{"compound": "Au1 O2 Sc2", "space_group": "I4/mmm", "method": "DFT-r2SCAN", "(ρλ)_c [10⁻¹⁶ Ω m²]": 1279}
{"compound": "Sr1 Zn2", "space_group": "Cmmm", "method": "DFT-r2SCAN", "remark": "doubtful: the cell's symmetry or starting geometry may have kept it from a lower structure", "DOS near EF (about ±0.4 eV) [states/eV per atom]": 0.667, "direction-averaged ωp [eV]": 6.018, "mean ρ0 × λ over crystal directions [10⁻¹⁶ Ω m²]": 10.45}